| Formula | Symmetry | Theory | Formation energy [eV/atom] |
|---|---|---|---|
| SnHg2AuPd4 | P4/mmm, No. 123 | r2SCAN | -0.3 |
| MnAcSi | I41md, No. 109 | r2SCAN | -0.5 |